Simulation summary

Formula, Symmetry, System, Method, Mean outward NN displacement Δr around the defect [Å], Maximum atomic displacement in the host lattice [Å]
barium niobium nickel arsenide (BaNbNiAs₂), I4̄m2, "neutral vacancy on the Ba sublattice, periodic cell with 25 atoms", r²SCAN, 0.034, 0.228